First-principles data

| crystal | system | functional | remark | EB(Co 2p3/2) (EF = 0, calibrated to one experimental line) [eV] |
|---|---|---|---|---|
| bare Co(0001) surface | surface Co atom (bonded to 9 Co, and to 2 C of the adsorbate; 0.1 Å above the adsorbate-free surface's top heavy atom; one of 2 alike) beside intact adsorbed pyrrole, coverage 1.19 per nm² | PBEsol ΔSCF on r²SCAN+rVV10 geometries | its lab check passed, but had no case like this; its calibration, in a metal, may not carry over; about the mean of a spin-split line | 778.29 |
| uncovered (111) face of CoSi2 with a terminal silicon–cobalt–silicon trilayer | surface Co atom (bonded to 7 Si, and to Si of the adsorbate; 0.4 Å below the adsorbate-free surface's top heavy atom) beside reacted SiMe2Cl2 (split into C2H6ClSi (on Co) and Cl (on Co and Si)), coverage 0.91 per nm² | r²SCAN ΔSCF on r²SCAN+rVV10 geometries | its lab check passed, but had no case like this; its calibration, in a metal, may not carry over; other products may be lower | 778.58 |